Computed values

DFT (r2SCAN) predicts that Ca2CdZnSe4 (Pmm2) has a median optical transition energy E$_{med}$ of 5.619 eV and a total-energy difference E − E(ordered I-42m) of 6.190 meV/atom.
TASK gives trigonal SrSbAsO$_{6}$ (P312) (shear strain of +4.5% between the [1-100] and [0001] directions) an absorption edge at α = 10 μm⁻¹ of 5.690 eV, a R(589 nm) of 7.265 %, a refractive index at 589 nm of 1.738, an extinction coefficient at 589 nm of 0.000, a refractive index at 193 nm of 2.044 and an extinction coefficient at 193 nm of 0.457.